formula; system; functional; remark; energy of molecular adsorption, with negative values meaning bound [eV]
amorphous SiO2 with 4.1 OH per nm²; "HfCl4 adsorbed on a full inhibitor layer of trimethoxy(phenyl)silane (bound by SiPh(OMe)3 + H* → SiC8H11O2* + CH4O; 2.1 per nm²), 1.45 nm² cell"; optB88-vdW//r²SCAN+rVV10; "not checked against measurements; one patch of a glass that a learned potential made; the slab has a lower form"; -1.38